DFT results

According to vdW-DF-cx, YInN₂ [P4/mmm] (remark: doubtful: it includes the strain energy of another functional's geometry) has an energy of formation of -1.07 eV per atom. According to PBEsol+D3, BaCu₂As₂ [I4/mmm] (remark: doubtful: it includes the strain energy of another functional's geometry) has an energy of formation of -0.49 eV per atom. At the PBEsol level, ZrTi₃S₅O₃ [Amm2] shows an energy of formation of -1.88 eV per atom. At the PET-OMat-S (machine-learned potential) level, TiNb₂Al₈ [C2/m] shows an energy of formation of -0.35 eV per atom.